Calculated properties

CaF2 (space group No. 225), diffusion of the Zn_Ca-v_Ca complex, path: the lowest for long-range travel, charge -2; r²SCAN (remark: a rival form or path lies close; it may have changed its form; not checked against measurements); Em at -2% biaxial (001) in-plane strain, most favourable orientation 1.779 eV
amorphous In-Ga oxide (In:Ga = 2:1), defect-free; LAK on r2SCAN geometries (remark: such values missed their lab check, which had only other elements; a learned potential made the glass); average magnitude of the ¹¹⁵In quadrupole coupling constant C_Q (mean of 8 melt-quenched structures) 202 MHz; ¹¹⁵In ⟨abs(C_Q)⟩ (min over 8 quenched cells) 188 MHz; mean absolute C_Q(¹¹⁵In), max. of 8 quenched samples 215 MHz; 1σ of the mean absolute ¹¹⁵In C_Q over 8 quenched samples 10 MHz
AlN(0001) surface precovered with 3/4 ML NH2 and 1/4 ML NH3 atop Al, with 2.0 HF per nm² then adsorbed, lateral cell area of 1.00 nm²; r2SCAN+rVV10 (remark: from a provisional projection; the polar slab has an unscreened field); pre-modification mean ICOHP of the back bonds to N that survive, at surface Al that becomes bonded to 1 added F -5.71 eV; ⟨ICOHP⟩ of intact Al–N backbonds, after modification, surface Al with 1 added F -5.75 eV
amorphous In-Ga-Zn-O (In:Ga:Zn = 5:1:6), In atom (bonded to 5 O; 2.85 Å from the defect) at interstitial H (charge +1; as a hydroxyl; nearest metals Ga at 2.6 Å, In at 2.7 Å, In at 2.8 Å, In at 2.9 Å and Zn at 3.3 Å); r²SCAN (remark: such values missed their lab check, which had only other elements; a learned potential made the glass); ¹¹⁵In nuclear quadrupole coupling constant (C_Q) 125 MHz; asymmetry parameter of the nuclear quadrupole interaction 0.54
aminated monoclinic HfO2(001) with 3.8 bridging NH2 and 3.8 bridging OH per square nanometre, band of the Hf-O stretch of O bonded to Hf and Mo (mixed with the skeletal bend at Mo bonded to Cl, N and four O; the lower in wavenumber of 2 such; one mode per cell) at the reacting site after the step N-H* + MoO2Cl2 → N-MoO2Cl* + HCl, lateral cell size 1.1 nm²; rev-vdW-DF2 (remark: the product may have lower forms); average length of the bonds undergoing the stretching vibration 2.214 Å
C-type Sc2O3, Zr-vacancy pair (Zr_Sc–v_O), most favourable atomic arrangement for each defect charge; r²SCAN (remark: not checked against measurements); relaxation volume (charge state +1, electron reservoir at the VBM) 1.9 Å^3; relaxation volume in charge state +1 with the Fermi level at the conduction band minimum 3.2 Å^3; minimum dE_f/dε over defect orientations for biaxial tensile strain in the (001) plane, q = +1, EF at the VBM -37 meV/%; biaxial strain coefficient of the defect formation energy ((001) plane, tensile positive), highest value over all orientations, charge state +1, Fermi energy at the valence-band edge -11 meV/%; lowest slope of formation energy vs. tensile strain among defect orientations, uniaxial stress along [110], charge +1, Fermi level at the valence band maximum -17 meV/%; upper limit over orientations of the formation energy vs. tensile strain slope, uniaxial stress along [110], charge +1, Fermi energy at the valence band edge 2 meV/%
α-Al2O3, Cl-F pair (Cl_O–F_O), charge +1, spin 1/2, about C1 symmetry, nucleus: F with 2 Al at 1.77 to 1.81 Å, part of the defect, 2.51 Å from the atom with the most spin; r2SCAN on HSE06 geometries (remark: this charge is never the stable one; in a test radical the isotropic part was over 25% off the all-electron value); Fermi contact hyperfine constant for ¹⁹F 1518 MHz; anisotropic ¹⁹F hyperfine constant b (A∥ = a + 2b) 112 MHz
aqueous HO2⁻ attack breaking the Si-O bond of Si(CH3)2(OH)-OSiH3, a low-k organosilicate cluster model, with no O-O cleavage in HO2⁻, 3 additional explicit water molecules, 1 M etchant, associative mechanism; ωB97M-V/C-PCM//B3LYP-D4 (remark: this method missed its lab check); relative Gibbs energy of the pre-reactive complex (25 °C, separated reactants as zero) -5.7 kJ mol⁻¹; relative Gibbs energy of TS1 (Si-O formation, 25 °C, separated reactants taken as zero) 37.1 kJ mol⁻¹; Gibbs free energy of the intermediate (adduct) relative to the separated reactants at 25 °C 28.1 kJ mol⁻¹; relative free energy of TS2 at 25 °C (Si-O cleavage, separated reactants taken as zero) 49.8 kJ mol⁻¹; ΔGPC relative to isolated reactants (T = 25 °C) 4.1 kJ mol⁻¹
HI adsorbed on Ru(0001) precovered with 3.1 Me-amd per nm², 1.59 nm² cell, Me-amd: N,N'-dimethylacetamidinate; rev-vdW-DF2; iodine–hydrogen bond length in the adsorbate 1.64 Å
clean Cu2O(111), surface Cu atom (bonded to 2 H and O, and to C of the adsorbate; 0.6 Å below the adsorbate-free surface's top heavy atom) beside reacted ZnEt2 (split into C2H5Zn (on Cu and O) and C2H5O (with O from the slab, with no bond to the surface)), surface coverage 0.81 nm⁻²; HSE06 ΔSCF on r2SCAN+rVV10 geometries (remark: its lab check passed, but had no case like this; another termination may be more stable; the surface is metastable, as it has a lower form; includes a rearrangement of the slab; other products may be lower; less sure for a transition metal in a compound); Cu 2p3/2 binding energy shift relative to the substrate peak 0.69 eV
clean GaN(10-10) surface, ordered monolayer of the phosphonic acid C6H2F5O3P (R-PO(OH)2 → RPO3H* + H*, R = pentafluorophenyl, H* on a surface anion), 2-molecule cell, 4.06 molecules/nm²; rev-vdW-DF2 (remark: protons moved, so the layer isn't quite the equation's product); mean molecule–substrate bond count 1.5 per molecule; mean bond length between adsorbate O and surface Ga 1.87 Å
monoclinic Hf0.5Zr0.5O2 (P21/c) alloyed with Sr and Ta at 3.12% and 6.25% of the metal sites, respectively, unstressed, disorder represented by a single Zr15Hf14Ta2SrO64 quasirandom cell; HSE06 (remark: not checked against measurements); calculated Eg (counting any defect levels) 5.22 eV
amorphous In-Ga-Zn-O (In:Ga:Zn = 2:1:1), O atom (neighbours In at 2.04 Å (which has 6 O), Zn at 2.09 Å (5 O), In at 2.23 Å (6 O), In at 2.26 Å (7 O)), pristine, quenched model 8, 1 eV broadening, energies calibrated against the measured ZnO peak; LAK with a full core hole on r2SCAN geometries (remark: such values missed their lab check; a learned potential made the glass); O K-edge NEXAFS peak position (5th of 5) 546.5 eV
hexagonal La2O3, Ge on the La site, charge 0, spin 1/2, about C3v symmetry, nucleus: La with 7 O at 2.35 to 2.67 Å, 3.48 Å from the atom with the most spin, mean of 3 alike; PBEsol on HSE06 geometries (remark: this charge is never the stable one; the isotropic part lacks core polarization); ¹³⁹La isotropic hyperfine coupling constant 20.6 MHz; ¹³⁹La dipolar hyperfine term A_dip (A∥ = A_iso + 2A_dip) 0.76 MHz
gas-phase reaction of PtCl2(CO) with PH3 giving the oxidative-addition product PtH(PH2)Cl2(CO); ωB97M-V//ωB97X-D3(BJ); Eckart transmission coefficient for the highest-energy transition state at 100 °C 1; Eckart transmission coefficient for the highest-energy transition state at 200 °C 1; Eckart transmission coefficient for the highest-energy transition state at 300 °C 1; Eckart transmission coefficient for the highest-energy transition state at 400 °C 1
amorphous ternary oxide containing indium and zinc in a mole ratio of 1 to 1, O atom (bonded to 4 Zn; 3.41 Å from the defect) at interstitial H (charge -1; as a hydroxyl; nearest metals Zn at 2.4 Å, Zn at 2.5 Å, Zn at 2.6 Å, Zn at 2.8 Å and In at 3.3 Å); r²SCAN (remark: such values missed their lab check; a learned potential made the glass; it may ionize in a larger cell; metals trap two of the electrons, and in HSE06 such forms are almost never as stable as charge +1); C_Q(¹⁷O) 2.03 MHz; asymmetry parameter of the nuclear quadrupole interaction 0.72